DFT results

Within r2SCAN+rVV10, the band of the bend of CH bonded to two C and Ru (the 5th highest in wavenumber of 6 such; 2 modes per cell) at the reacting site after the step O-H* + RuCpEt(CO)2 → O-Ru(C5H5)(CO)2* + C2H6 on α-cristobalite SiO2(101) with 4.9 single silanols per nm² (1.6 nm² cell) (remark: such values missed their lab check in r2SCAN+rVV10; the product may have lower forms) is found to have a harmonic wave number of the lowest-energy mode in the band of 938 cm-1 and a max. harmonic freq. in the band of 950 cm-1.